DFT results

compound	symmetry	case	theory	result
RuCuAl4	I422	(100) surface, 9.0 Å film	DFT (PBE)	surface energy 1.59 J/m2
AlIn₅N₆	No. 157	-	HSE06+D3(BJ)	calculated band gap 1.30 eV